{"formula": "D022 NbAl3", "sg": "I4/mmm", "case": "substitutional magnesium impurity at the aluminum site (site 1 of 2), 1 of 27 replaced", "xc": "hybrid DFT (HSE06)", "density of states within about 0.4 eV of the Fermi level [states/eV per atom]": 0.176}